DFT results

| formula | symmetry | system | method | result |
|---|---|---|---|---|
| PtSeBr2 | P21/m | on the lattice of PtTeBr2 | rVV10 | minimum optical phonon frequency ω_min at the Γ point (imaginary modes negative) 34.48 cm⁻¹ |
| GaAl6Sb3As4 | No. 12 | - | DFT (PBEsol) | minimum optical phonon frequency ω_min at the Γ point (imaginary modes negative) 46.54 cm⁻¹ |
| 2H-tin(IV) sulfide | - | +2.25% [0001]/[11-20] shear strain | rVV10 | minimum optical phonon frequency ω_min at the Γ point (imaginary modes negative) 180.3 cm⁻¹ |
| V3AgCu | No. 107 | - | DFT (PBEsol) | minimum optical phonon frequency ω_min at the Γ point (imaginary modes negative) 130.6 cm⁻¹; ab-plane electron-phonon resistivity at room temperature 36.30 uOhm cm; c-axis resistivity due to electron-phonon scattering at room temperature 46.78 uOhm cm; λ 0.576; electron MFP at room temperature 3.080 nm |
| Pt7Ni | Fm-3m | -1% biaxial strain in the (001) plane | MEAM (force field) | minimum optical phonon frequency ω_min at the Γ point (imaginary modes negative) 80.29 cm⁻¹ |
| BaGa3Mg | No. 107 | - | DFT (PBEsol) | minimum optical phonon frequency ω_min at the Γ point (imaginary modes negative) 48.88 cm⁻¹ |
| Nb2Pt | No. 140 | biaxial ε∥ = +0.8%, (001) plane | HSE06 hybrid DFT | minimum optical phonon frequency ω_min at the Γ point (imaginary modes negative) 94.84 cm⁻¹ |
| TaRu3Al2 | No. 123 | constrained to the TaRu3In2 lattice | PET-MAD-S 1.6 (machine-learned potential) | minimum optical phonon frequency ω_min at the Γ point (imaginary modes negative) 78.48 cm⁻¹ |